Simulation summary

| compound | symmetry | functional | remark | highest Γ-point phonon frequency [1/cm] |
|---|---|---|---|---|
| AgLa₃Mg₃Pt₂ | P-62m | PET-OMat-S (machine-learned potential) | without LO-TO splitting | 234 |